Calculations on CN overlayer on W(110) (1.14 nm² surface supercell) with r²SCAN+rVV10//rev-vdW-DF2 yield an average formation energy per adsorbate at a coverage of 6.1 nm⁻², relative to gas-phase CH4, NH3 and H2 of 0.65 eV and an average formation energy per adsorbate at a coverage of 7.0 nm⁻², relative to gas-phase CH4, NH3 and H2 of 0.72 eV.
Calculations on the reaction RuCl4* + Zn* → RuCl3* + ZnCl* on Ru(0001) with optB88-vdW//rev-vdW-DF2 (remark: this method puts whole depositions too far uphill) yield a reaction energy with each species adsorbed separately of 0.51 eV.
With PBEsol, we obtain for r-TiO2 (rutile phase) ((110) film strained 50% of the way to the lattice of RuO2, space group Cmm2) (remark: not checked against measurements) an E(strained) − E(stress-free) of 23.3 meV per formula unit, an average in-plane normal stress (positive in tension) of 2.2 GPa, an in-plane epitaxial strain applied through basal lattice constant a (positive for tension) of -1.38 % and a c-parameter misfit strain imposed on the film plane (+ tensile, − compressive) of 2.63 %.
With PBEsol, we obtain for the band of the N-C stretch of CH2 bonded to C and N (mixed with the N-C stretch of CH3 bonded to N; skeletal bend at Si bonded to N and three Si; one mode per cell) at the reacting site after the step Si-H* + Hf(NEtMe)4 → Si-NEtMe* + HfH(NEtMe)3 on 2×1-reconstructed (100) face of silicon with one hydrogen atom chemisorbed on every dimer atom (1.2 nm² supercell) (remark: the product may have lower forms) a band position (harmonic approximation) of 1181 cm-1.